## rhombohedral ordered In0.5Al0.5P0.5Sb0.5 [R3m], V_{In}^{0}, 28-site supercell, all Δμ = 0 relative to the elemental phases
GGA-PBEsol results
remark: doubtful
formation energy E_f: 3.62 eV

## rhombohedral ordered MnS0.25Se1.75 [R3], V_{Mn}^{0} (next to 6 Se), 24-site supercell, all Δμ = 0 relative to the elemental phases
GGA-PBE results
formation energy E_f: 0.97 eV

## rhombohedral TiCoGe2Si2 [R3m], Ti_{i}^{0}, 24-site supercell, all Δμ = 0 relative to the elemental phases
PET-OMat-S (machine-learned potential) results
formation energy E_f: -0.31 eV

## SnCuPF [P4/mmm], neutral Sn-on-Cu antisite, 32-atom cell, from the pure elements
PET-OMAD-S (machine-learned potential) results
formation energy E_f: -0.05 eV

## CuAu-ordered Ga0.5Al0.5N, V_{Ga}^{0}, 32-site supercell, all Δμ = 0 relative to the elemental phases
MACE-MPA-0 (machine-learned potential) results
formation energy E_f: 7.10 eV

## tetragonal palladium oxide, V_{O}^{0}, Pd-rich case, periodic cell with 32 atoms
GGA-PBE results
formation energy E_f: 1.24 eV

## monoclinic CoFe [C2/m], V_{Fe}^{0} (next to 4 Co and 4 Fe), Co-rich case, periodic cell with 24 atoms
GGA-PBE results
formation energy E_f: 1.90 eV

## rhombohedral TiAlO3 [R3c], Ti_{Al}^{0}, 40-site supercell, all Δμ = 0 relative to the elemental phases
GGA-PBEsol results
formation energy E_f: -0.80 eV

## WMoTe4 [P-6m2], neutral Mo-on-Te antisite (next to 3 W), 24-atom cell, from the pure elements
GGA-PBEsol results
remark: doubtful: it includes the strain energy of another functional's geometry
formation energy E_f: 4.23 eV

## tetragonal Al3FeCo2Ni2 [I4mm], V_{Ni}^{0}, 32-site supercell, all Δμ = 0 relative to the elemental phases
GGA-PBE results
remark: doubtful: it includes the strain energy of another functional's geometry
formation energy E_f: 1.21 eV

## triclinic InGa4AlP6 [P1], In_{i}^{0}, 24-site supercell, all Δμ = 0 relative to the elemental phases
r²SCAN results
remark: doubtful: it includes the strain energy of another functional's geometry
formation energy E_f: 3.91 eV

## beta-germanium nitride [P63/m], V_{N}^{0} (site 2 of 2), N-rich case, periodic cell with 28 atoms
MACE-MPA-0+D3(BJ) (machine-learned potential) results
formation energy E_f: 2.19 eV

## InGaAs2 [P3m1], neutral Ga-on-In antisite, 36-atom cell, from the pure elements
LDA results
remark: doubtful: it includes the strain energy of another functional's geometry
formation energy E_f: -0.21 eV

## rhombohedral sodium bromide [R-3m], V_{Br}^{0}, +1.5% biaxial (111) strain, 32-atom supercell, Br-rich conditions
PBE+D3(BJ) results
remark: doubtful: it includes the strain energy of another functional's geometry
formation energy E_f: 4.59 eV

## trigonal Cs3As5O9 [P31m], V_{As}^{0} (site 2 of 2), 34-site supercell, all Δμ = 0 relative to the elemental phases
r²SCAN results
remark: doubtful: it includes the strain energy of another functional's geometry
formation energy E_f: 4.87 eV

## hexagonal Ti5Ge3 [P63/mcm], V_{Ti}^{0} (8-fold site), Ti-rich case, periodic cell with 32 atoms
optB88-vdW results
remark: doubtful: it includes the strain energy of another functional's geometry
formation energy E_f: 1.98 eV

## monoclinic ordered Sc0.5In0.5N [C2/m], V_{Sc}^{0}, 32-site supercell, all Δμ = 0 relative to the elemental phases
r²SCAN+rVV10 results
remark: doubtful: it includes the strain energy of another functional's geometry
formation energy E_f: 9.74 eV

## rhombohedral ordered InAs0.25Sb0.75 [R3m], V_{In}^{0} (site 4 of 4), 32-site supercell, all Δμ = 0 relative to the elemental phases
MACE-MPA-0 (machine-learned potential) results
formation energy E_f: 1.45 eV

## rhombohedral SnBiSbTe4 [R3m], Sb_{Sn}^{0}, 28-site supercell, all Δμ = 0 relative to the elemental phases
PET-OMat-S (machine-learned potential) results
remark: doubtful: it includes the strain energy of another functional's geometry
formation energy E_f: 0.68 eV

## NbRu2Al [Fm-3m], neutral Nb-on-Ru antisite, 32-atom cell, from the pure elements
WC results
remark: doubtful: it includes the strain energy of another functional's geometry
formation energy E_f: 2.10 eV

## trigonal ordered NbWS2.5Se1.5 [P3m1], Nb_{W}^{0} (next to 3 S and 3 Se), 48-site supercell, all Δμ = 0 relative to the elemental phases
PBE+D3(BJ) results
formation energy E_f: -0.80 eV

## trigonal GeBiSb3Te7 [P3m1], Sb_{Te}^{0} (site 4 of 7), 36-site supercell, all Δμ = 0 relative to the elemental phases
PET-OMat-S (machine-learned potential) results
remark: doubtful: it includes the strain energy of another functional's geometry
formation energy E_f: 0.70 eV

## chalcopyrite CdGeAs2 [I-42d], neutral Ge-on-As antisite, 32-atom cell, from the pure elements
r²SCAN results
formation energy E_f: 1.18 eV

## monoclinic ordered Sn0.125Si0.375Ge0.5 [Pm], V_{Ge}^{0} (next to 2 Ge and 2 Sn), 32-site supercell, all Δμ = 0 relative to the elemental phases
GGA-PBE results
remark: doubtful
formation energy E_f: 0.79 eV

## orthorhombic ordered InTe0.5Se0.5 [Pmn21], V_{In}^{0} (site 1 of 4), 32-site supercell, all Δμ = 0 relative to the elemental phases
MACE-MPA-0+D3(BJ) (machine-learned potential) results
formation energy E_f: 1.68 eV

## orthorhombic ordered WS0.5Se1.5 [Pmn21], S_{W}^{0} (next to 6 Se), 24-site supercell, all Δμ = 0 relative to the elemental phases
SevenNet-l3i5+D3(BJ) (machine-learned potential) results
formation energy E_f: 3.07 eV

## orthorhombic TaNbO5 [Pmm2], Nb_{Ta}^{0} (5-fold site), 28-site supercell, all Δμ = 0 relative to the elemental phases
PET-OMAD-S (machine-learned potential) results
formation energy E_f: 0.63 eV

## chalcopyrite magnesium silicon nitride, V_{N}^{0}, 32-site supercell, all Δμ = 0 relative to the elemental phases
GGA-PBEsol results
formation energy E_f: 5.43 eV

## tetragonal ordered Mg0.25Cd0.5Zn0.25Se [I-4], V_{Cd}^{0} (site 2 of 2), 32-site supercell, all Δμ = 0 relative to the elemental phases
GGA-PBE results
formation energy E_f: 3.43 eV

## MnAu2 [I4/mmm], neutral Au-on-Mn antisite, 27-atom cell, Mn-rich
MACE-MPA-0 (machine-learned potential) results
formation energy E_f: 0.88 eV

## B2 MgAu, Au_{Mg}^{0}, Mg-rich case, periodic cell with 32 atoms
revPBE results
formation energy E_f: 2.17 eV

## orthorhombic Si7C [Amm2], V_{Si}^{0} (site 2 of 5), Si-rich case, periodic cell with 32 atoms
r²SCAN results
formation energy E_f: 2.03 eV